DFT results

compound & system & functional & remark & mean bond length of O bound to 4 cations (at the surface) [Å] & mean Bader charge of O bound to 4 cations (at the surface) [e] \\
\hline
vacuum-separated Hf$_{0.5}$Zr$_{0.5}$O$_2$ (101) slab containing 5 cation planes and constructed from the tetragonal structure (space group P42/nmc) & indexed on a 3.6 × 3.6 × 5.2 Å cell, Hf and Zr in alternate planes, with 1 × (O replaced by 2 Cl) on each face per 45 Å² cell & r2SCAN+rVV10 & not checked against measurements & 2.20 & -1.33 \\
vacuum-separated ZrO$_2$ (101) slab containing 5 cation planes and constructed from the tetragonal structure (space group P42/nmc) & indexed on a 3.6 × 3.6 × 5.2 Å cell, with 2 × (O replaced by 2 F) on each face per 45 Å² cell & r2SCAN+rVV10 & not checked against measurements & 2.26 & -1.35 \\